Simulation summary

Fr₂HgF₂Cl₂ [No. 139] by PBEsol (remark: without LO-TO splitting) → highest-frequency Γ mode without LO–TO splitting 257 cm^-1
Nb₇Rh [No. 166], neutral Nb vacancy (VNb) (site 1 of 3), 32-atom cell, Rh-rich by r²SCAN+SOC (remark: doubtful: it includes the strain energy of another functional's geometry) → formation enthalpy 3.27 eV
(100)-oriented RhCu₅ surface [No. 65], 3.7 Å film by HSE06 (remark: doubtful: it includes the strain energy of another functional's geometry) → E_surf 1.59 J/m2
(101)-oriented ordered Li₂S₀.₅Se₀.₅ surface [No. 123], 6.7 Å film by PBEsol → mean nearest-neighbour distance 2.459 angstrom, slab thickness d between the centres of the outermost atoms 4.770 angstrom, minimum interatomic distance 2.407 angstrom
GaAl2N3 [I-4m2], (100) surface, 9.4 Å film by LDA → E_vac − E_CBM 3.64 eV
Mg₃Y₃Cu₂Ga [No. 189], substitutional Cd on the Mg site (CdMg), 1 in 9 by HSE06 → electronic density of states near the Fermi level (within about 0.4 eV) 0.575 states/eV per atom
Sr₂ZnGeN [No. 11] by PET-OMat-S (machine-learned potential) → mean atomic volume 23.8 Å3/atom
Ga₃As₂Sb [No. 115], neutral Ga-on-As antisite (GaAs) (site 1 of 3), 24-atom cell, from the pure elements by MACE-MPA-0 (machine-learned potential) → formation enthalpy 1.12 eV